Calculated properties

ωB97X-D3(BJ) gives the transition state of the gas-phase oxidative addition Ru(Me-amd)2(CO) + CH3OH → RuH(Me-amd)2(CH3O)(CO) (singlet path; Me-amd: N,N'-dimethylacetamidinate) a breaking O–H bond length of 1.65 Å, a MBO of the breaking O–H bond of 0.14, a r(Ru–O) for the bond being formed of 2.10 Å, a MBO(Ru···O) for the bond being formed of 0.66, a r(Ru–H) for the bond being formed of 1.54 Å and a MBO(Ru···H) for the bond being formed of 0.77. ωB97X-D3(BJ) gives the reactant complex of the gas-phase oxidative addition Ru(CH3)Cp(CO) + H2O → RuH(CH3)Cp(OH)(CO) (singlet) an oxygen–hydrogen distance for the bond that the reaction cleaves of 0.97 Å, a Mayer bond order (MBO) of the O–H bond cleaved during the reaction of 0.95, a separation of the ruthenium and oxygen atoms between which the reaction forms a bond of 2.21 Å, a Mayer bond order for the ruthenium–oxygen bond established in the course of the reaction of 0.34, a separation of the ruthenium and hydrogen atoms between which the reaction forms a bond of 2.59 Å and a Mayer bond order for the ruthenium–hydrogen bond established in the course of the reaction of 0.03. ωB97X-D3(BJ) gives the transition state of the gas-phase oxidative addition CuCp + H2O → CuHCp(OH) (singlet path) a breaking O–H bond length of 1.73 Å, a MBO of the breaking O–H bond of 0.14, a r(Cu–O) for the bond being formed of 1.82 Å, a MBO(Cu···O) for the bond being formed of 0.94, a r(Cu–H) for the bond being formed of 1.43 Å and a MBO(Cu···H) for the bond being formed of 0.68. ωB97X-D3(BJ) predicts that the TS of the oxidative addition Rh(CH2CHCH2)(CO)(g) + CH3OH(g) → RhH(CH2CHCH2)(CH3O)(CO)(g) (singlet path) has a breaking O–H bond length of 1.58 Å, a MBO of the breaking O–H bond of 0.27, a r(Rh–O) for the bond being formed of 2.04 Å, a MBO(Rh···O) for the bond being formed of 0.50, a r(Rh–H) for the bond being formed of 1.53 Å and a MBO(Rh···H) for the bond being formed of 0.73.